Computed values

Compound  Symmetry  System  Functional  Remark  Result
GaInB3P5  Cm  -  MACE-MPA-0 (machine-learned potential)  -  V/N 15.4 Å^3/atom
Sc4As3S  Cmmm  +2% isotropic strain within the (001) plane  DFT (PBEsol)  without LO-TO splitting  maximum zone-center phonon frequency (no LO-TO splitting) 276 cm-1
AlZn3Ni4  I4/mmm  5 GPa  DFT (PBEsol)  -  V/N 11.2 Å^3/atom
Sr4PtPd  C2/m  on the lattice of Ba4PtPd  HISS  -  calculated band gap 0.00 eV
ZrNb2W  P4/mmm  -  DFT (PBEsol)  without LO-TO splitting  maximum zone-center phonon frequency (no LO-TO splitting) 220 cm-1
copper stannate (CuSnO3)  Pnma  -  DFT (PBEsol)  -  wavenumber of the lowest-lying optical phonon at the Brillouin zone centre (negative if imaginary) -167.7 cm-1
CoNiCuSn2  P3m1  -  hybrid DFT (HSE06)  without LO-TO splitting  maximum zone-center phonon frequency (no LO-TO splitting) 265 cm-1
ordered LaAl0.25Ga0.75  Cm  -2% isotropic strain within the (001) plane  DFT (r2SCAN)  -  V/N 27.8 Å^3/atom
InZrSc2  P4/mmm  +2% (001) biaxial strain, out-of-plane dimension fixed  DFT (r2SCAN)  without LO-TO splitting  maximum zone-center phonon frequency (no LO-TO splitting) 201 cm-1
RaS2  C2/c  +1.6% (001) biaxial strain, out-of-plane dimension fixed  DFT (r2SCAN)  -  E_strain 3.669 meV/atom; average of the two in-plane principal stresses (tension taken as positive) 1.107 GPa
YScCSe  P-6m2  -  DFT (PBEsol)  doubtful  bulk resistivity at room temperature 96.3 μΩ-cm
Cd4ZnS2Se3  R3m  -  DFT (r2SCAN)  -  mass density 5.171 g cm⁻³; average nearest-neighbor distance ⟨d_NN⟩ 2.541 angstrom; lattice parameter a 4.183 angstrom; lattice parameter c 51.88 angstrom; mean bond length between the Zn site and its 4 nearest neighbours 2.479 angstrom
PtHfSi  F-43m  5 GPa  HSE06+BSE  -  refractive index n at 589 nm with electron-hole interaction 4.425
In4Au3  R-3m  -  DFT (LDA)  -  DOS near E_F (about ±0.2 eV) 0.369 states/eV per atom
Na4Br3I  Pm-3m  -  PBE0  -  compression modulus 19 GPa
ZnHf2N  R-3m  -  PET-OMat-S (machine-learned potential)  -  compression modulus 135 GPa